Computed values

rev-vdW-DF2 predicts that LaTiAl₄ (P6/mmm) has a volume per atom of 20.0 Å³/atom.
PBEsol gives GaAlNP (P3m1) a lowest q = 0 optical phonon frequency ν_opt (minus sign if imaginary) of 109.7 cm^-1.
MACE-MPA-0 (machine-learned potential) gives Lu₄IrAuAg₂ (R3̄m) (under uniaxial strain of -3.6% in the [0001] direction) a strain energy per atom of 10.36 meV atom⁻¹ and a uniaxial stress σ (positive in tension) of -4.466 GPa.
PBE+D3(BJ) gives CdSn₅O₆ (Pm) (2.5 GPa) a volume per atom of 16.1 Å³/atom.
PW91 gives HfZrCN (R3m) (biaxial ε_∥ = +1%, (0001) plane) a DOS near E_F (about ±0.2 eV) of 0.246 states/eV per atom and an average v_F of 8.322 10⁵ m/s.
PBEsol predicts that CdSiN2 (Cm) has a volume per atom of 12.1 Å³/atom.
LDA gives TaMoSSe₃ (P3m1) a DOS near E_F (about ±0.2 eV) of 0.455 states/eV per atom.
HSE06 gives half-Heusler TiPtGe (F-43m) (+1.6% biaxial strain in the (001) plane) a calculated energy band gap of 1.50 eV.
WC predicts that Hf₃CN₂ (Immm) (remark: doubtful: it includes the strain energy of another functional's geometry) has a formation enthalpy of -1.69 eV atom⁻¹.
PBE+D3(BJ) gives HfPtS4 (P2/m) (remark: without LO-TO splitting) a highest Γ-point phonon frequency of 344 cm^-1.
PBE predicts that Co₅Ge₃C (P6₃/mcm) has a largest atomic spin magnetic moment of 0.290 μ_B.
r2SCAN+D3(BJ) gives SnSSe (Cm) a length of lattice vector a of 13.79 Å, a unit cell dimension b of 3.745 Å, a length of lattice vector c of 8.953 Å, a ρ_calc of 5.142 g/cm3, an average nearest-neighbor distance of 2.613 Å and a lattice parameter β (conventional cell) of 105.7 deg.
LDA predicts that RhCoPt₂ (C2/m) has a calculated energy band gap of 0.00 eV.
revPBE predicts that ordered Mg₀.₅Zn₀.₅O (R3m) has a calculated energy band gap of 1.65 eV. Experiment gives Mg0.5Zn0.5O (alloy) a band gap of 4.5 eV (film, metastable solid solution).
WC gives fcc Ag (6 GPa) a DOS near E_F (about ±0.2 eV) of 0.255 states/eV per atom and an average v_F of 14.41 10⁵ m/s.
MACE-MPA-0 (machine-learned potential) predicts that TiVSi₂ (Pmm2) (biaxial ε_∥ = +1.2%, (010) plane) has a strain energy per atom of 1.981 meV atom⁻¹ and a mean in-plane stress (negative in compression) of 1.910 GPa.